DFT results

- Au2FeIn [Pmmm], +1.5% uniaxial strain along [100]: GGA-PBEsol longest Au bond length in the first coordination shell 2.879 Å, avg. transverse strain ε_T -0.570 %